DFT results

Within r2SCAN+rVV10, ethyl thiol on an unpassivated ruthenium (0001) surface (coverage 0.99 per nm², intact) (remark: this method missed its lab check; at best metastable, as a reacted form is lower in r2SCAN+rVV10) is found to have an adsorption energy E_ads (negative = exothermic) of -1.94 eV.

Within RPBE//rev-vdW-DF2, CH₂CHCHCH₂* → CH₂CHCCH₂* + H* on Ir(211) (remark: not checked against measurements) is found to have a ΔE_rxn (species adsorbed separately) of 0.36 eV.

Within ωB97M-V/SMD//B3LYP-D4, the second transition state in the aqueous cleavage of the Ge-O bond of Ge(OH)3-OGeH3 (a cluster model of GeO2) by H2O2 (keeping its O-O bond) (3 further explicit waters, etchant at 1 mol/L, associative path; at this point: H transfer) is found to have a Wiberg index of the scissile Ge–O bond to the leaving group of 0.71, a partial charge on the central Ge from IAO population analysis of 1.72 e and a net atomic charge of the leaving O from IAO population analysis of -0.92 e.

Al(CH₂CHCH₂)(CH₃) on Al/Ni-terminated NiAl(110) was studied in r2SCAN+rVV10//rev-vdW-DF2 (remark: the same calculation in rev-vdW-DF2 missed its lab check), where its formation energy, ΔE_form, using solid Al, CH₄ gas and H₂ gas as references equals 2.84 eV.

Ga-site W in zinc-blende gallium(III) arsenide (space group F4̄3m) was studied in r2SCAN with HSE06 band edges, where its most positive stable charge equals 1 e and its lowest charge state that is stable equals -1 e.

Within rev-vdW-DF2//r2SCAN+rVV10, the reaction O-AlMe(OiPr)* + H2O → O-Al(OH)(OiPr)* + CH4 (co-reactant's ligand exchange; following O-H* + AlMe2(OiPr) → O-AlMe(OiPr)* + CH4; the grafted Al is bonded to one O and one OH of the surface) on hydroxylated alpha-Al₂O₃ (0001) surface with 15.3 bridging OH groups per square nanometre (1.37 nm² cell) (remark: r2SCAN+rVV10 missed its lab check on barriers) is found to have an activation energy from the adsorbed state of 0.78 eV, a transition-state energy relative to the separated reactants of 0.01 eV and a reverse barrier from the adsorbed products of 1.70 eV.

a single Mo adatom on the Ta(110) surface whose outermost layer is one-quarter Ti was studied in GGA-PBEsol (remark: the same calculation in r2SCAN+rVV10 missed its lab check on metal adatoms; the added element's arrangement is assumed), where its energy of adsorption from the free atom (negative for stable adsorption) equals -5.856 eV.

One impact of a neutral 15 eV He atom on clean W(100) surface (incident along the normal, on a line that passes 0.70 Å from W at the top and 1.64 Å from W 1.5 Å below the top, slab at 0 K, at the moment of the greatest force on the projectile) was studied in PBEsol on r2SCAN geometries (remark: not checked against measurements; one trajectory, not a mean), where its potential energy relative to the slab at rest and the projectile at infinity equals 9.60 eV.